Simulation summary

At the RPBE on r2SCAN geometries level, a Mo atom occupying a Co lattice site in cobalt disilicide in Fm-3m (remark: not checked against measurements) shows a defect formation energy of dissolved Mo, chemical potentials fixed by bulk Mo and bulk Co of 2.52 eV. According to PBEsol on r2SCAN geometries, an excess Al atom in non-crystalline Al2SiO5 (q = 0, ensemble mean over amorphous models, lowest-energy site in each) (remark: not checked against measurements; a learned potential made the glass) has a solution energy with respect to elemental bulk Al of 0.97 eV and an incorporation energy relative to an isolated Al atom of -2.83 eV. According to HSE06 on r2SCAN geometries, an extra gallium atom in fluorosilicate glass (SiOF) with F content of 7% (q = 0, ensemble mean over amorphous models, lowest-energy site in each) (remark: not checked against measurements; the glass is a bond-switching model) has an incorporation energy relative to an isolated Ga atom of 0.00 eV. According to PBEsol on rescaled r2SCAN geometries, the O interstitial in cobalt monosilicide in P213 (lowest-energy site, O coordinated by 2 Si and 2 Co, relative to gas-phase O2) (remark: not checked against measurements) has a dissolution energy neglecting zero-point vibrations of 1.17 eV and a zero-point-corrected dissolution energy (zero-point term from r²SCAN) of 1.24 eV. At the r2SCAN on r2SCAN+rVV10 geometries level, one Ne atom in porous methylated silica glass (SiCOH) containing two CH3 groups per three Si (modeled by Si27C18O45H54) (at the minimum-energy site of one simulation cell, centre 2.82 Å from the closest atom of the guest-free glass, closest contact Ne···H = 2.83 Å) (remark: not checked against measurements; the glass is a bond-switching model) shows a ΔE_sol (free gas → dissolved state, negative if exothermic) of -0.06 eV. According to PBEsol on r2SCAN geometries, the Cu interstitial in hafnium diboride in P6/mmm (remark: not checked against measurements; may not be converged with the cell's size; it pushes an atom of B off its site) has a Cu defect formation energy (reference: elemental bulk Cu) of 7.40 eV. According to RPBE on rescaled r2SCAN geometries, the C interstitial in titanium monosilicide in Pnma (energetically most favorable site, C supplied by CH4 precursor, H2 given off) (remark: not checked against measurements) has a dissolution energy neglecting zero-point vibrations of 3.02 eV and a zero-point-corrected dissolution energy (zero-point term from r²SCAN) of 2.47 eV. At the HSE06 on r2SCAN geometries level, an excess Ru atom in non-crystalline GeSe2 (total charge +3, E_F halfway between the band edges, sample mean over cells with the metal at each cell's lowest-energy site) (remark: not checked against measurements; a learned potential made the glass; the guest binds to a flaw of the glass in some cells; charge or spin leaves the guest in some cells) shows an incorporation energy relative to an isolated Ru atom of -3.39 eV.